formula, case, functional, remark, result
gas-phase oxidative addition Cu(hfac) + N2H4 → Cu(hfac)(NH2)2, hfac: hexafluoroacetylacetonate, transition-state theory with Eckart tunneling on ωB97M-V//ωB97X-D3(BJ), this method missed its lab check on rates; spin-contaminated; may be far slower at low pressure; the pair may be trapped as a complex, log10 of the reaction efficiency k/k_coll at 100 °C in the high-pressure limit -10.2; log10 of the reaction efficiency k/k_coll at 200 °C in the high-pressure limit -9.2; log10 of the reaction efficiency k/k_coll at 300 °C in the high-pressure limit -8.5; log10 of the reaction efficiency k/k_coll at 400 °C in the high-pressure limit -8.0
gas-phase ligand exchange RhCl3 + Si(CH3)3(N(CH3)2) → Rh(N(CH3)2)Cl2 + SiCl(CH3)3, -, transition-state theory with Eckart tunneling on ωB97M-V//ωB97X-D3(BJ), "not checked against measurements; in ωB97M-V at 300 °C it's limited by collisions, so only an upper bound; a ground state's spin is unsure; needs a change of spin, so may be far slower; overstated, as the saddle lies below the reactants", "log₁₀ reaction probability per collision (100 °C, singlet surface, high-pressure limit) 0.0; log₁₀ reaction probability per collision (200 °C, singlet surface, high-pressure limit) 0.0; log₁₀ reaction probability per collision (300 °C, singlet surface, high-pressure limit) -0.1; log₁₀ reaction probability per collision (400 °C, singlet surface, high-pressure limit) -0.7"